Calculated properties

Task: estimate the ωB97M-V with measured sublimation enthalpies and rev-vdW-DF2's formation energy of the solid result for the reaction Ti(CH3CH(CH3)O)4(g) + Al(C2H5)3(g) → TiAl(s) + 2 CH3CH2CH3(g) + 2 CH3CHCH2(g) + C2H4(g) + 4 CO(g) + 11/2 H2(g) (remark: this method missed its lab check).
Answer: reaction enthalpy at 298 K 9.47 eV

Q: What does PBEsol give for charge-compensated Fe-doped tetragonal ZrO$_{2}$ (P42/nmc) with Fe on 6.25% of cation sites and vacancies on 1.56% of O sites (σ = 0, single SQS configuration, Zr$_{30}$Fe$_{2}$O$_{63}$) (remark: the same calculation in r2SCAN+rVV10 missed its lab check)?
A: The energy relative to the polar Pca21 phase is 4.5 meV per formula unit.

Q: What does r2SCAN give for a Zn atom (bonded to 3 O; to 4 O without the defect; 2.13 Å from the defect) at an O vacancy (charge +2; the missing O was bonded to 2 Ga and 3 Zn; nearest metals Zn at 2.1 Å, Ga at 2.2 Å, Zn at 2.4 Å, Zn at 2.4 Å and Ga at 2.8 Å) in low-density a-InGaZnO$_{4}$ model with ρ = 5.53 g·cm⁻³ (remark: not checked against measurements; a learned potential made the glass; includes a lasting rearrangement of the glass; without the cell's charged background, about 0.2 eV higher per unit of positive charge; with the core hole its sign may differ)?
A: The initial-state Zn 1s binding-energy shift (relative to its element's mean in the defect-free film) is 0.97 eV and the initial-state Zn 1s binding-energy shift (relative to the same atom without the defect) is 0.58 eV.

Q: What does r2SCAN-D4//PBE0-D3(BJ) give for the gas-phase reaction Si(CH3)3(OC(CF3)(CHC(CF3)(O))) → Si(CH2)(CH3)(OC(CF3)(CHC(CF3)(O))) + CH4 (remark: the same calculation in ωB97M-V missed its lab check on main-group barriers)?
A: The activation enthalpy at 298 K (one step) is 319.1 kJ/mol.

Task: estimate the RPBE//rev-vdW-DF2 result for the reaction MeCpH* → (MeCp)* + H* on Rh(211) (MeCpH: 1-methylcyclopentadiene).
Answer: activation barrier from the adsorbed reactant 0.78 eV and energy of the transition state relative to the gas-phase reactant -0.62 eV

Q: What does HSE06 give for interstitial B in wurtzite AlN [P63mc] (remark: a lower state may be missing; the host's gap may be too narrow; this method missed its lab check)?
A: The transition level above valence band (+3/+2) is 2.30 eV, the transition level below conduction band (+3/+2) is 3.29 eV, the transition level above valence band (+2/+1) is 2.63 eV, the transition level below conduction band (+2/+1) is 2.96 eV, the transition level above valence band (+1/0) is 3.98 eV and the transition level below conduction band (+1/0) is 1.62 eV.

Task: estimate the HSE06 result for an O vacancy near the interface of amorphous HfO2 on amorphous Al2O3 (5.2 Å into the amorphous HfO2 from interface 2, at a site bonded to 4 Hf) (remark: one site in one model; a lower structure may be missing; this method missed its lab check).
Answer: effective correlation energy U (charge +1) -0.18 eV

Q: What does rev-vdW-DF2//r2SCAN+rVV10 give for AlMe2Cl adsorbed on bare monoclinic HfO2(001) (coverage 0.95 per nm², intact) (remark: not checked against measurements; the surface is metastable, as it has a lower form; a bond of the surface opens)?
A: The adsorption energy (against half a free [AlMe2Cl]2 molecule) is -2.26 eV.

Q: What does rev-vdW-DF2 give for HCN* on Co(0001)?
A: The zero-point energy change on adsorption is 0.05 eV, the net Bader charge on the adsorbate is -0.86 e, the work function change on adsorption (one adsorbate per 0.85 nm²) is -0.32 eV and the highest harmonic wavenumber of the adsorbate is 2980 cm-1.

Q: What does rev-vdW-DF2 give for SiIN(C(CH$_{3}$)(NCH(CH$_{3}$)$_{2}$))(CH(CH$_{3}$)$_{2}$)(ads) on NiSi(111) with Ni/Si surface termination (remark: this method missed its lab check; the surface itself rearranges)?
A: The formation energy (against CH4(g), NH3(g), SiH4(g), HI(g) and H2(g)) is 3.43 eV.

Q: What does ωB97M-V//ωB97X-D3(BJ) give for the gas-phase dissociative electron attachment e⁻ + AsCl2(OEt) → AsCl(OEt) + Cl⁻ (remark: not checked against measurements)?
A: The thermochemical threshold energy at 0 K is -0.18 eV.

Q: What does HSE06 + Boltzmann transport with a constant mean free path give for Rh9 Si5 Y4 [R$\bar{3}$m, no. 166] (structure optimized with r2SCAN) (remark: the same calculation in r2SCAN missed its lab check; so anisotropic that a polycrystal's value can lie far from the mean)?
A: The ordinary weak-field Hall coefficient at 295 K (negative if electron-like) (field along a) is 3.94 ×10⁻¹⁰ m³/C, the ordinary weak-field Hall coefficient at 295 K (negative if electron-like) (field along c) is 10.5 ×10⁻¹⁰ m³/C and the ordinary weak-field Hall coefficient at 295 K (negative if electron-like) (averaged over directions) is 6.12 ×10⁻¹⁰ m³/C.

Task: estimate the harmonic transition-state theory on RPBE//rev-vdW-DF2 result for the reaction HCN* → CN* + H* on Si/Ti-terminated Ti5Si3(0001) (remark: the program warned about an electronic state; its magnetic state may differ from rev-vdW-DF2's).
Answer: log10 of the backward rate constant in s⁻¹ (300 °C, per site at unit coverages) -2.2

Task: estimate the optB88-vdW//rev-vdW-DF2 result for the reaction (CH3)3CN* → CH3C(CH2)(CH3)N* + H* on Mo/Si-terminated tetragonal MoSi2(110) (remark: not checked against measurements).
Answer: reaction energy (each species adsorbed separately) 0.52 eV

Q: What does rev-vdW-DF2//r2SCAN+rVV10 give for the reaction GeH3SiH3(g) → GeH3* + SiH3* (dissociative adsorption) at two neighbouring rebonded atoms at a step's foot (bare Si and bare Si) on otherwise H-covered Si(001)-2×1 with rebonded SB steps (4.73 nm² cell) (remark: r2SCAN+rVV10 missed its lab check on barriers; other bonds change too; the product isn't quite the equation's)?
A: The reverse barrier is 1.10 eV.

Q: What does transition-state theory on ωB97M-V//PBE0-D3(BJ) give for the gas-phase reaction SiH2(NMe2)2 + HF → SiHF(NMe2)2 + H2 (remark: not checked against measurements; the barrier from the reactants' complex may be much higher)?
A: The log10 of the rate per molecule in s⁻¹ under 100 Pa of the co-reactant (200 °C) is -8.5, the log10 of the rate per molecule in s⁻¹ under 100 Pa of the co-reactant (300 °C) is -6.7 and the log10 of the rate per molecule in s⁻¹ under 100 Pa of the co-reactant (400 °C) is -5.4.

Task: estimate the r2SCAN result for iridium [Fm$\bar{3}$m, no. 225] (uniaxial tension along [111] superimposed on a constant hydrostatic tensile stress of 2 GPa, other stress components relaxed, stress and strain relative to the hydrostatic state).
Answer: distance between the Ir-Ir neighbours that the load stretches most (at 0% tensile strain) 2.723 Å, distance between the Ir-Ir neighbours that the load stretches most (at 1% tensile strain) 2.739 Å, distance between the Ir-Ir neighbours that the load stretches most (at 2.5% tensile strain) 2.764 Å and distance between the Ir-Ir neighbours that the load stretches most (at 5% tensile strain) 2.807 Å

Task: estimate the ωB97M-V//PBE0-D3(BJ) result for the gas-phase reaction TiMe(NMe2)3 → TiMe(NMe2)2 + NMe2 (remark: not checked against measurements; unsure, as CCSD(T) disagrees).
Answer: bond dissociation enthalpy at 298 K 327.9 kJ/mol, Gibbs energy of reaction at 298 K and 1 bar 264 kJ/mol, Gibbs energy of reaction at 500 K and 1 bar 221 kJ/mol and Gibbs energy of reaction at 700 K and 1 bar 178 kJ/mol

Task: estimate the optB88-vdW//rev-vdW-DF2 result for the Langmuir-Hinshelwood step O* + C5H5* → OH* + cyclo[CCHCHCHCH]* on the (321) facet of Mo (remark: the same calculation in rev-vdW-DF2 missed its lab check).
Answer: activation barrier from the separately adsorbed reactants 1.21 eV

Q: What does HSE06 give for N on O's site in amorphous In-Ga-Zn oxide (In:Ga:Zn = 2:1:2) (at an O site originally bonded to Ga at 1.80 Å, Zn at 1.96 Å, In at 2.10 Å) (remark: a learned potential made the glass; not checked against measurements, and a related check on crystals missed; the RPA puts such levels lower in energy; one site in one model)?
A: The transition level below conduction band (+1/-1) is 0.85 eV.

Q: What does scalar-relativistic r2SCAN give for an isolated pair of neutral Zn and Xe atoms (lowest electronic state found, the interaction energy over the bare nuclei's repulsion) (remark: not checked against measurements)?
A: The screening function (1.3 Å apart) is 0.00284, the screening function (1.4 Å apart) is 0.00210, the screening function (1.5 Å apart) is 0.00157, the screening function (1.6 Å apart) is 0.00118, the screening function (1.8 Å apart) is 0.000677 and the screening function (2 Å apart) is 0.000403.

Q: What does r2SCAN give for cleavage along a (111) plane decorated with H interstitials in copper [Fm$\bar{3}$m, no. 225] (hydrogen sheet concentration 9.04/nm², equivalent to 1 in every 2 primitive planar cells, neutral supercell, split at an interlayer distance of 2.06 Å and then relaxed, H on the exposed face)?
A: The work function (of the face with H) is 4.84 eV.

Task: estimate the LAK ΔSCF on r2SCAN geometries result for an O atom (neighbours In at 2.11 Å (which has 5 O), In at 2.14 Å (6 O), In at 2.18 Å (6 O), In at 2.31 Å (4 O); 2.59 Å from the defect) at an O vacancy (charge 0; the missing O was bonded to 4 In; nearest metals In at 1.9 Å, In at 2.0 Å, In at 2.6 Å, In at 2.6 Å and In at 3.6 Å) in amorphous In-Ga-Zn oxide (In:Ga:Zn = 3:1:1) (remark: not checked against measurements; a learned potential made the glass).
Answer: core-level O 1s binding-energy shift (relative to its element's mean in the defect-free film) 0.16 eV

Task: estimate the CCSD(T)//ωB97X-D3(BJ) result for the gas-phase dissociative electron attachment e⁻ + SiPh → Si⁻ + Ph (remark: not checked against measurements).
Answer: thermochemical threshold energy at 0 K 2.13 eV